DFT results

Ta2Pt3 (space group I4/mmm) | DFT-PBEsol (remark: without LO-TO splitting) | highest phonon wavenumber at q = 0 (without LO–TO splitting): 190 1/cm
NaScTe2 (space group R-3m) | DFT-PBEsol (remark: without LO-TO splitting) | highest phonon wavenumber at q = 0 (without LO–TO splitting): 243 1/cm
Lu2CrO6 (space group I-42m), in the Lu2MoO6 lattice | DFT-PBEsol (remark: without LO-TO splitting) | highest phonon wavenumber at q = 0 (without LO–TO splitting): 933 1/cm
B2PAs (space group P-4m2), (100) in-plane biaxial strain of +1.5%, no out-of-plane cell relaxation | DFT-PBEsol (remark: without LO-TO splitting) | highest phonon wavenumber at q = 0 (without LO–TO splitting): 740 1/cm
TiSiC2 (space group R3m) | SevenNet-l3i5 (machine-learned potential) (remark: without LO-TO splitting) | highest phonon wavenumber at q = 0 (without LO–TO splitting): 817 1/cm
LuTaS4 (space group C2/c), uniaxial [001] strain of +1.5% | PET-MAD-S 1.6 (machine-learned potential) (remark: without LO-TO splitting) | highest phonon wavenumber at q = 0 (without LO–TO splitting): 437 1/cm
RbAuS2 (space group Pmmm) | PET-OMat-S (machine-learned potential) (remark: without LO-TO splitting) | highest phonon wavenumber at q = 0 (without LO–TO splitting): 318 1/cm
Cd2Cu5O7 (space group R3m) | MACE-MPA-0 (machine-learned potential) (remark: without LO-TO splitting) | highest phonon wavenumber at q = 0 (without LO–TO splitting): 527 1/cm
Ti2TaAl5 (space group Pmm2) | DFT-PBEsol (remark: without LO-TO splitting) | highest phonon wavenumber at q = 0 (without LO–TO splitting): 359 1/cm
InGa3Te2S2 (space group P3m1) | vdW-DF3-opt1 (remark: without LO-TO splitting) | highest phonon wavenumber at q = 0 (without LO–TO splitting): 292 1/cm
In4Al3P6Bi (space group Cm) | DFT (r2SCAN) (remark: without LO-TO splitting) | highest phonon wavenumber at q = 0 (without LO–TO splitting): 430 1/cm
Ni2AuZn (space group Cmmm) | DFT (r2SCAN) (remark: without LO-TO splitting) | highest phonon wavenumber at q = 0 (without LO–TO splitting): 261 1/cm